Computed values

formula	symmetry	method	volume [Å³/atom]
ordered In0.25Ga0.75P0.75Sb0.25	R3m, #160	r2SCAN+SOC	23.7
Cs4BeBi2 intermetallic	R-3m, #166	PET-OMat-S+D3(BJ) (machine-learned potential)	51.2
RhCuTe4	P2/m	SevenNet-l3i5 (machine-learned potential)	25.2
CaLa2TiO6 (calcium lanthanum titanium oxide)	C2/m, #12	HSE06 hybrid DFT	13.5